According to HSE06 on r2SCAN geometries, an O atom (bonded to 2 Ga and 1 Zn; 3.86 Å from the defect) at interstitial H (charge -1; as a hydroxyl; nearest metals Zn at 2.5 Å, Zn at 2.5 Å, Zn at 3.3 Å, Zn at 3.4 Å and Zn at 3.6 Å) in amorphous Ga-Zn-O with Ga:Zn = 1:5 (remark: such values missed their lab check; a learned potential made the glass; it may ionize in a larger cell; metals trap two of the electrons, and in HSE06 such forms are almost never as stable as charge +1) has a ¹⁷O quadrupolar coupling constant C_Q of 4.48 MHz.
At the HSE06 on r2SCAN geometries level, an O atom (bonded to 2 Ga and 1 Zn; 2.71 Å from the defect) at interstitial H (charge -1; as a hydroxyl; nearest metals Ga at 2.4 Å, Ga at 2.6 Å, Ga at 2.8 Å, Ga at 2.9 Å and Ga at 3.1 Å) in amorphous Ga-Zn-O with Ga:Zn = 2:1 (remark: such values missed their lab check; a learned potential made the glass; metals trap two of the electrons) shows a ¹⁷O quadrupolar coupling constant C_Q of 5.45 MHz.
At the HSE06 on r2SCAN geometries level, an O atom (bonded to 4 Zn; 2.15 Å from the defect) at an O vacancy (charge +2; the missing O was bonded to 1 Ga and 3 Zn; nearest metals Zn at 2.0 Å, Zn at 2.0 Å, Ga at 2.2 Å, Zn at 2.8 Å and Ga at 3.0 Å) in amorphous In-Ga-Zn oxide (In:Ga:Zn = 1:3:6) (remark: such values missed their lab check; a learned potential made the glass; includes a lasting rearrangement of the glass) shows a ¹⁷O quadrupolar coupling constant C_Q of 2.24 MHz.
According to HSE06 on r2SCAN geometries, an O atom (bonded to 2 In and 1 Ga; 3.55 Å from the defect) at interstitial H (charge +1; as a hydroxyl; nearest metals Ga at 2.4 Å, In at 2.6 Å, Ga at 2.7 Å, Ga at 2.9 Å and Ga at 3.0 Å) in amorphous In-Ga-O with In:Ga = 1:5 (remark: such values missed their lab check; a learned potential made the glass) has a ¹⁷O quadrupolar coupling constant C_Q of 4.60 MHz.
At the DFT (r2SCAN) level, an O atom (bonded to 4 In; 3.12 Å from the defect) at an O vacancy (charge 0; the missing O was bonded to 1 In and 2 Zn; nearest metals Zn at 1.7 Å, In at 1.8 Å, Zn at 2.4 Å, In at 3.5 Å and In at 3.5 Å) in amorphous In-Zn-O with In:Zn = 2:1 (remark: such values missed their lab check; a learned potential made the glass; includes a lasting rearrangement of the glass) shows a ¹⁷O quadrupolar coupling constant C_Q of 2.46 MHz and an electric-field-gradient (EFG) asymmetry η of 0.60.
According to HSE06 on r2SCAN geometries, an O atom (bonded to 3 In and 1 Zn; 3.23 Å from the defect) at an O vacancy (charge 0; the missing O was bonded to 3 In; nearest metals In at 1.7 Å, In at 2.0 Å, In at 2.3 Å, Ga at 3.0 Å and Ga at 3.5 Å) in amorphous indium gallium zinc oxide with an atomic ratio of In:Ga:Zn = 3:2:1 (remark: such values missed their lab check; a learned potential made the glass) has a ¹⁷O quadrupolar coupling constant C_Q of 1.47 MHz.
At the HSE06 on r2SCAN geometries level, an O atom (bonded to 3 In; 3.15 Å from the defect) at an O vacancy (charge +2; the missing O was bonded to 3 In and 1 Ga; nearest metals Ga at 2.0 Å, In at 2.3 Å, In at 2.4 Å, In at 2.9 Å and In at 3.5 Å) in amorphous indium gallium zinc oxide with an atomic ratio of In:Ga:Zn = 10:1:1 (remark: such values missed their lab check; a learned potential made the glass; includes a lasting rearrangement of the glass) shows a ¹⁷O quadrupolar coupling constant C_Q of 5.65 MHz.
At the DFT (r2SCAN) level, an O atom (bonded to 3 In and 1 Ga; 3.40 Å from the defect) at interstitial H (charge -1; as a hydroxyl; nearest metals In at 2.6 Å, In at 2.6 Å, In at 2.6 Å, Ga at 2.8 Å and In at 2.9 Å) in amorphous In-Ga-O with In:Ga = 2:1 (remark: such values missed their lab check; a learned potential made the glass; it may ionize in a larger cell; metals trap two of the electrons, and in HSE06 such forms are almost never as stable as charge +1) shows a ¹⁷O quadrupolar coupling constant C_Q of -1.82 MHz and an electric-field-gradient (EFG) asymmetry η of 0.46.
At the DFT (r2SCAN) level, an O atom (bonded to 1 In and 3 Ga at 1.94 to 2.25 Å) in amorphous In-Ga-O with In:Ga = 1:1 (non-defective cell, melt-quench realization 8) (remark: such values missed their lab check; a learned potential made the glass) shows a ¹⁷O quadrupolar coupling constant C_Q of 4.32 MHz and an electric-field-gradient (EFG) asymmetry η of 0.56.
According to DFT (r2SCAN), an O atom (bonded to 1 In and 3 Zn; 2.95 Å from the defect) at two interstitial H from a split H2 (charge 0; as one H on metal and a hydroxyl; the metals nearest to either H are Zn at 1.6 Å, Zn at 1.7 Å, Zn at 2.5 Å, Zn at 2.5 Å and In at 2.7 Å) in amorphous In-Zn oxide (In:Zn = 1:3) (remark: such values missed their lab check; a learned potential made the glass; includes a lasting rearrangement of the glass) has a ¹⁷O quadrupolar coupling constant C_Q of 2.82 MHz and an electric-field-gradient (EFG) asymmetry η of 0.11.
At the DFT (r2SCAN) level, an O atom (bonded to 3 Ga; 2.85 Å from the defect) at an O vacancy holding two H (charge +2; as one H on metal and a hydroxyl; the missing O was bonded to 3 Ga; nearest metals Ga at 1.8 Å, Ga at 1.8 Å, Ga at 2.5 Å, Ga at 3.3 Å and Ga at 3.4 Å) in amorphous Ga-Zn-O with Ga:Zn = 5:1 (remark: such values missed their lab check; a learned potential made the glass) shows a ¹⁷O quadrupolar coupling constant C_Q of 4.41 MHz and an electric-field-gradient (EFG) asymmetry η of 0.73.
According to DFT (r2SCAN), an O atom (bonded to 2 Ga and 1 Zn; 2.65 Å from the defect) at an O vacancy holding one H (charge -1; as H on metal; the missing O was bonded to 1 In, 2 Ga and 1 Zn; nearest metals Ga at 1.7 Å, Zn at 2.1 Å, In at 2.3 Å, Ga at 2.6 Å and Ga at 3.4 Å) in amorphous indium gallium zinc oxide with an atomic ratio of In:Ga:Zn = 1:4:1 (remark: such values missed their lab check; a learned potential made the glass; metals trap two of the electrons, and in HSE06 such forms are almost never as stable as charge +1; includes a lasting rearrangement of the glass) has a ¹⁷O quadrupolar coupling constant C_Q of 4.82 MHz and an electric-field-gradient (EFG) asymmetry η of 0.72.
At the HSE06 on r2SCAN geometries level, an O atom (bonded to 2 In and 1 Ga at 1.86 to 2.16 Å) in amorphous In-Ga-O with In:Ga = 3:1 (non-defective cell, melt-quench realization 7) (remark: such values missed their lab check; a learned potential made the glass) shows a ¹⁷O quadrupolar coupling constant C_Q of 4.76 MHz.
At the LAK on r2SCAN geometries level, an O atom (bonded to 1 In and 2 Ga; 2.50 Å from the defect) at an O vacancy (charge +2; the missing O was bonded to 1 In and 3 Ga; nearest metals Ga at 1.8 Å, Ga at 2.3 Å, In at 2.8 Å, Ga at 3.2 Å and Ga at 3.5 Å) in amorphous In-Ga-O with In:Ga = 1:2 (remark: such values missed their lab check; a learned potential made the glass) shows a ¹⁷O quadrupolar coupling constant C_Q of 3.94 MHz.
At the LAK on r2SCAN geometries level, an O atom (bonded to 2 In and 2 Zn; 2.81 Å from the defect) at an O vacancy holding one H (charge -1; as H on metal; the missing O was bonded to 5 Zn; nearest metals Zn at 1.8 Å, Zn at 1.9 Å, Zn at 2.1 Å, Zn at 2.2 Å and Zn at 2.3 Å) in amorphous In-Zn oxide (In:Zn = 1:2) (remark: such values missed their lab check; a learned potential made the glass; it may ionize in a larger cell; metals trap two of the electrons, and in HSE06 such forms are almost never as stable as charge +1) shows a ¹⁷O quadrupolar coupling constant C_Q of -1.38 MHz.
At the DFT (r2SCAN) level, an O atom (bonded to 3 In and 1 Zn at 2.00 to 2.18 Å) in amorphous indium gallium zinc oxide with an atomic ratio of In:Ga:Zn = 4:1:1 (non-defective cell, melt-quench realization 5) (remark: such values missed their lab check; a learned potential made the glass) shows a ¹⁷O quadrupolar coupling constant C_Q of 1.61 MHz and an electric-field-gradient (EFG) asymmetry η of 0.30.
According to HSE06 on r2SCAN geometries, an O atom (bonded to 2 In and 2 Ga; 2.50 Å from the defect) at an O vacancy with one H 2.1 Å away (charge -1; as H on metal; the missing O was bonded to 1 In and 3 Zn; the metals nearest to the vacant site are Zn at 1.6 Å, Zn at 1.9 Å, In at 2.0 Å, Zn at 2.7 Å and Zn at 3.3 Å) in amorphous indium gallium zinc oxide with an atomic ratio of In:Ga:Zn = 3:1:1 (remark: such values missed their lab check; a learned potential made the glass; it may ionize in a larger cell; metals trap two of the electrons, and in HSE06 such forms are almost never as stable as charge +1) has a ¹⁷O quadrupolar coupling constant C_Q of 2.45 MHz.
According to DFT (r2SCAN), an O atom (bonded to 1 In, 1 Ga and 1 Zn; 3.68 Å from the defect) at interstitial H (charge -1; as a hydroxyl; nearest metals Ga at 2.6 Å, Ga at 2.6 Å, Ga at 2.8 Å, Ga at 3.4 Å and Zn at 3.4 Å) in amorphous indium gallium zinc oxide with an atomic ratio of In:Ga:Zn = 2:3:1 (remark: such values missed their lab check; a learned potential made the glass; it may ionize in a larger cell; metals trap two of the electrons, and in HSE06 such forms are almost never as stable as charge +1) has a ¹⁷O quadrupolar coupling constant C_Q of 4.45 MHz and an electric-field-gradient (EFG) asymmetry η of 0.23.
At the DFT (r2SCAN) level, an O atom (bonded to 1 In and 3 Zn; 2.82 Å from the defect) at two interstitial H from a split H2 (charge 0; as one H on metal and a hydroxyl; the metals nearest to either H are Zn at 1.7 Å, Zn at 1.8 Å, In at 2.7 Å, Zn at 2.7 Å and Zn at 2.7 Å) in amorphous indium gallium zinc oxide with an atomic ratio of In:Ga:Zn = 5:1:6 (remark: such values missed their lab check; a learned potential made the glass) shows a ¹⁷O quadrupolar coupling constant C_Q of -2.26 MHz and an electric-field-gradient (EFG) asymmetry η of 0.51.
According to LAK on r2SCAN geometries, an O atom (bonded to 4 Zn; 2.65 Å from the defect) at an O vacancy with one H 3.5 Å away (charge -1; as H on metal; the missing O was bonded to 1 In and 3 Zn; the metals nearest to the vacant site are In at 1.6 Å, Zn at 1.9 Å, Zn at 2.6 Å, Zn at 2.6 Å and Zn at 3.0 Å) in amorphous In-Zn-O with In:Zn = 1:5 (remark: such values missed their lab check; a learned potential made the glass; metals trap two of the electrons, and in HSE06 such forms are almost never as stable as charge +1; includes a lasting rearrangement of the glass) has a ¹⁷O quadrupolar coupling constant C_Q of 2.52 MHz.
According to LAK on r2SCAN geometries, an O atom (bonded to 2 In and 1 Zn; 3.46 Å from the defect) at an O vacancy (charge +2; the missing O was bonded to 4 In; nearest metals In at 2.3 Å, In at 2.7 Å, In at 2.7 Å, In at 2.8 Å and In at 3.4 Å) in amorphous In-Zn-O with In:Zn = 5:1 (remark: such values missed their lab check; a learned potential made the glass) has a ¹⁷O quadrupolar coupling constant C_Q of 4.19 MHz.
At the HSE06 on r2SCAN geometries level, an O atom (bonded to 1 In, 1 Ga and 1 Zn; 3.15 Å from the defect) at interstitial H (charge -1; as H on metal; nearest metals In at 1.8 Å, Zn at 2.5 Å, Ga at 2.9 Å, In at 3.1 Å and Ga at 3.1 Å) in a-InGaZnO4 cooled at a rate of 3 × 10¹² K/s (remark: such values missed their lab check; a learned potential made the glass; usually not the lowest form at this charge; includes a lasting rearrangement of the glass) shows a ¹⁷O quadrupolar coupling constant C_Q of 6.26 MHz.
According to DFT (r2SCAN), an O atom (bonded to 3 Ga; 2.74 Å from the defect) at an O vacancy (charge +2; the missing O was bonded to 4 Ga; nearest metals Ga at 2.1 Å, Ga at 2.2 Å, Ga at 2.3 Å, Ga at 2.5 Å and Ga at 3.4 Å) in amorphous Ga2O3 (remark: such values missed their lab check; a learned potential made the glass) has a ¹⁷O quadrupolar coupling constant C_Q of 5.53 MHz and an electric-field-gradient (EFG) asymmetry η of 0.05.
According to LAK on r2SCAN geometries, an O atom (bonded to 2 In and 2 Zn; 2.91 Å from the defect) at an O vacancy holding two H (charge +2; as one H on metal and a hydroxyl; the missing O was bonded to 2 In and 2 Zn; nearest metals In at 1.9 Å, Zn at 2.1 Å, Zn at 2.2 Å, Ga at 3.1 Å and In at 3.2 Å) in amorphous indium gallium zinc oxide with an atomic ratio of In:Ga:Zn = 1:1:4 (remark: such values missed their lab check; a learned potential made the glass) has a ¹⁷O quadrupolar coupling constant C_Q of 3.19 MHz.
At the LAK on r2SCAN geometries level, an O atom (bonded to 2 In and 1 Zn; to 2 In and 2 Zn without the defect; 1.32 Å from the defect) at interstitial H (charge -1; as a hydroxyl; nearest metals Ga at 2.3 Å, Zn at 2.4 Å, In at 2.7 Å, Zn at 2.8 Å and In at 2.9 Å) in amorphous In-Ga-Zn oxide (In:Ga:Zn = 5:1:3) (remark: such values missed their lab check; a learned potential made the glass; it may ionize in a larger cell; metals trap two of the electrons, and in HSE06 such forms are almost never as stable as charge +1; includes a lasting rearrangement of the glass) shows a ¹⁷O quadrupolar coupling constant C_Q of -2.77 MHz.
At the DFT (r2SCAN) level, an O atom (bonded to 4 Zn at 1.96 to 2.03 Å) in amorphous Ga-Zn-O with Ga:Zn = 1:2 (non-defective cell, melt-quench realization 7) (remark: such values missed their lab check; a learned potential made the glass) shows a ¹⁷O quadrupolar coupling constant C_Q of 5.23 MHz and an electric-field-gradient (EFG) asymmetry η of 0.50.
At the HSE06 on r2SCAN geometries level, an O atom (bonded to 1 In and 2 Ga; 3.38 Å from the defect) at an O vacancy with one H 3.3 Å away (charge -1; as H on metal; the missing O was bonded to 2 Ga and 1 Zn; the metals nearest to the vacant site are In at 1.5 Å, Ga at 1.8 Å, Zn at 2.1 Å, In at 3.2 Å and Ga at 3.3 Å) in amorphous In-Ga-Zn oxide (In:Ga:Zn = 1:2:1) (remark: such values missed their lab check; a learned potential made the glass; metals trap two of the electrons, and in HSE06 such forms are almost never as stable as charge +1) shows a ¹⁷O quadrupolar coupling constant C_Q of 5.40 MHz.
At the DFT (r2SCAN) level, an O atom (bonded to 1 In and 2 Zn; 3.87 Å from the defect) at an O vacancy holding one H (charge +1; as H on metal; the missing O was bonded to 3 In; nearest metals In at 2.1 Å, In at 2.2 Å, In at 2.6 Å, Ga at 2.7 Å and Ga at 3.2 Å) in amorphous indium gallium zinc oxide with an atomic ratio of In:Ga:Zn = 2:1:3 (remark: such values missed their lab check; a learned potential made the glass) shows a ¹⁷O quadrupolar coupling constant C_Q of 3.78 MHz and an electric-field-gradient (EFG) asymmetry η of 0.80.